Simulation summary

We ran r2SCAN on trigonal La₂N₃ [#164] and found that its density of electronic states g(E) within roughly 0.2 eV on either side of the Fermi level is 1.403 states/eV per atom. When Ta2GaSe2 [R-3m] is calculated with r2SCAN+D3(BJ), the density of electronic states g(E) within roughly 0.2 eV on either side of the Fermi level is 0.427 states/eV per atom. We ran rMS-RPBEl on NbSeS [R-3m] and found that its density of electronic states g(E) within roughly 0.2 eV on either side of the Fermi level is 0.617 states/eV per atom. We ran optB88-vdW on orthorhombic Sn₄PtIrCaSr [#38] (+1% (001) biaxial strain) and found that its density of electronic states g(E) within roughly 0.2 eV on either side of the Fermi level is 0.409 states/eV per atom.